First-principles data

According to HSE06, neutral antisite antimony on the selenium sublattice (Sb_Se) in La₄SbP₂Se (P2/m) (32-atom cell) has an electronic DOS in a window of about ±0.4 eV centered on the Fermi energy of 0.229 states/eV per atom.
According to r2SCAN, Ca4Ir2PdPtN4 (Fmmm) has an electronic DOS in a window of about ±0.4 eV centered on the Fermi energy of 0.332 states/eV per atom and a ΔH_mix relative to Ca₂IrPtN₂ (Pmmm) and Ca₂IrPdN₂ (Pmmm) of -1.605 meV atom⁻¹.